Simulation summary

1. the gas-phase ligand exchange RhCl3 + In(CH3)3 → Rh(CH3)Cl2 + In(CH3)2Cl: PBE0-D3(BJ)//ωB97X-D3(BJ) (remark: not checked against measurements; a ground state's spin is unsure) enthalpy of reaction at 298 K -160.3 kJ/mol
2. monoclinic HfO2, complex of a substitutional tin impurity at the hafnium site and an interstitial nitrogen atom, charge 0, spin 1/2, about C1 symmetry, nucleus: O with 3 Hf at 2.09 to 2.18 Å, 2.59 Å from the atom with the most spin: HSE06 ¹⁷O principal hyperfine coupling constant (smallest in magnitude) -3.75 MHz, intermediate-magnitude principal value of the ¹⁷O hyperfine tensor -3.84 MHz, ¹⁷O principal hyperfine coupling constant (largest in magnitude) -16.3 MHz, core-polarization contribution to the ¹⁷O isotropic hyperfine coupling constant 3.10 MHz
3. alpha-Al2O3, complex of a substitutional hafnium impurity at the aluminum site and a substitutional magnesium impurity at the aluminum site, charge -1, spin 1/2, about C3 symmetry, nucleus: Al with 6 O at 1.85 to 1.98 Å, 5.07 Å from the atom with the most spin, mean of 3 alike: PBEsol on HSE06 geometries (remark: the isotropic part lacks core polarization) isotropic component of the aluminum-27 hyperfine interaction 15.7 MHz, ²⁷Al anisotropic hyperfine constant b (A∥ = a + 2b) 0.30 MHz
4. vitreous La2Si2O7, reaction La-O + NH3 → La-NH2 + H-O of one molecule with one La-O bond, at one 2.36 Å bond picked for a low transition state, with the attacked La bonded to 7 O, and the leaving O to 3 La at angles of 109° and 110° to the bond, with the molecule beside it, before it reacts: r²SCAN+rVV10 (remark: a learned potential made the glass; other bonds change too) Bader charge on La at the site of attack 2.19 e, leaving O Bader charge -1.33 e, Bader charge on the N atom of the molecule -1.42 e, Bader charge on the transferred H atom 0.46 e
5. Si-doped GaAlAs2 (P-4m2, 1.4×10²¹ cm⁻³, 6.25% of As sites substituted), ordered alloy, periodic array of neutral dopants, at the undoped r2SCAN lattice, no spin-orbit coupling: TASK on r²SCAN geometries (remark: not checked against measurements) band velocity at E_F normalised to the undoped value after correction for band folding by the dopant array 1.02, band-unfolding weight on the Fermi surface 71 %, relative Si weight in the band's Fermi-surface states 12 %, fraction of the band on the replaced host atom prior to doping, at the Fermi surface 4.9 %
6. bare anatase TiO2(101), C atom (bonded to 3 H and C; one of 2 alike) of intact adsorbed iPrOH, coverage 0.86 per nm²: PBEsol ΔSCF on r²SCAN+rVV10 geometries C 1s binding energy (referenced to the vacuum level of the adsorbate-free surface, calibrated to one measured line) 290.26 eV
7. fluorinated (111)-oriented slab of bixbyite In2O3 with 3.4 × 10¹⁴ fluorine atoms per cm², ligand transfer F* + HBr → Br* + HF, which hands Br to a top In atom (originally bonded to 3 O and 3 F), 1.78 nm² cell: RPBE//r²SCAN+rVV10 (remark: not checked against measurements) E_rxn, isolated reactants to isolated products -0.31 eV, reaction energy from the separated reactants to the adsorbed products, before desorption -0.46 eV, desorption energy of the gaseous reaction product 0.14 eV
8. (110)-oriented Si slab with one Si-H bond per top atom, to which 4.8 HF per nm² is then added, recoil ejection of F from the surface, kick along the outward normal to the F atom, which has 1 F-Si bond to the surface and is outermost, 1.25 nm² cell at 0 K: r2SCAN (remark: this method missed its lab check on differences between elements' cohesive energies) ΔE for removal of neutral F to infinity (all atoms frozen) 6.70 eV